First-principles data

Formula & Symmetry & System & Method & Result & experiment \\
\hline
ScSb$_{3}$SeTe$_{5}$ & No. 160 & - & r2SCAN+D3(BJ) & calculated E$_{g}$ (direct) 0.341 eV & - \\
PbGe$_{2}$SeTe$_{2}$ & No. 156 & - & r2SCAN+rVV10 & calculated E$_{g}$ (direct) 0.871 eV & - \\
Sc$_{2}$O$_{2}$Se & No. 164 & - & r²SCAN & calculated E$_{g}$ (direct) 2.462 eV & - \\
NiAs-type BaO & - & uniaxial [1$\bar{1}$00] strain of +2.4% & WC & calculated E$_{g}$ (direct) 2.380 eV & unstrained BaO (NaCl type, Fm-3m): smallest direct gap = 3.98 eV (single crystal, 2 K, direct gap at X point) \\
3R delafossite YCuO$_{2}$ & - & - & HSE06 & calculated E$_{g}$ (direct) 4.071 eV; median optical excitation energy 9.000 eV & - \\
Fr$_{4}$ZnP$_{2}$ & No. 166 & - & HISS+SOC & calculated E$_{g}$ (direct) 1.405 eV & - \\
wurtzite SiC & - & - & HSE06 & calculated E$_{g}$ (direct) 5.118 eV & SiC (3C, F-43m): smallest direct gap = 6.0 eV (298 K) \\
ordered Ga$_{0.6}$Al$_{0.4}$P$_{0.6}$Sb$_{0.4}$ & No. 44 & (001)-plane biaxial strain: -2% & HSE06 & calculated E$_{g}$ (direct) 0.972 eV & - \\